| compound | symmetry | functional | net magnetic moment μ [μB per atom] |
|---|---|---|---|
| MoCr3Si8 | P4/mmm | DFT-r2SCAN | 0.0 |